First-principles data

* tetragonal BeCdGe2As4 (I-42m, tetragonal): r2SCAN meta-GGA theoretical band gap 0.00 eV
* trigonal MoRuIrO6 (P3m1, trigonal): PET-OMat-S (machine-learned potential) lowest optical phonon at the zone centre (negative if imaginary) 144.6 cm⁻¹
* PuGa (I4/mmm): DFT (PBEsol) density of states within about 0.2 eV of the Fermi level 2.244 states/eV per atom, spin polarisation near the Fermi level 81.34 %, largest spin moment on one atom 5.253 μB
* monoclinic Y4Cu4Se3STe4 (Pm, monoclinic): r2SCAN meta-GGA electron effective mass 0.67 electron masses
* ScGe2SbTe5 (P3m1), at 3 GPa: HSE06 hybrid DFT electron effective mass 0.19 electron masses
* tetragonal ordered Zr0.8Ti0.2Mg (P4/mmm, tetragonal), (001) biaxial strain, ε = +2%: DFT (PBEsol) theoretical band gap 0.00 eV
* hexagonal ordered Hf3Al0.5Ga0.5 (P-6m2, hexagonal): DFT (PBEsol) reflectance at 589 nm 54.02 %, refractive index at 589 nm 3.249, refractive index at 193 nm 1.430, extinction coefficient at 193 nm 2.201, lowest optical phonon at the zone centre (negative if imaginary) 74.71 cm⁻¹
* trigonal ZrCr3Al2C2 (P3m1, trigonal): PET-OMat-S (machine-learned potential) lowest optical phonon at the zone centre (negative if imaginary) 88.09 cm⁻¹
* Ta2Co2AlSb (I-42d): DFT (PBEsol) volume 16.2 Å³ per atom
* orthorhombic BaSnBi2 (Cmcm, orthorhombic), (100) biaxial strain, ε = +2%: DFT (PBEsol) theoretical band gap 0.00 eV
* cubic NbLi7 (Fm-3m, cubic): r2SCAN meta-GGA density 1.569 g/cm³, mean distance to the nearest neighbour 2.980 Å, lattice constant a 8.430 Å, mean distance from the Li site to its 12 nearest neighbours 2.980 Å
* CsOsF6 (R-3m): rSCAN magnetic moment 0.38 μB per atom
* orthorhombic ordered AlP0.625As0.375 (Amm2, orthorhombic), with the lattice vectors of Al8P5Sb3: DFT-LDA (remark: doubtful) electron effective mass 0.33 electron masses
* AgCuBi (I4/mmm), -1.2% uniaxial strain along [100]: SCAN+rVV10 volume 19.5 Å³ per atom
* monoclinic Sc4ZrO (C2/c, monoclinic): DFT (PBEsol) volume 19.1 Å³ per atom
* cubic ordered Mg0.25Hg0.75Te (P-43m, cubic): r²SCAN0 theoretical band gap 1.52 eV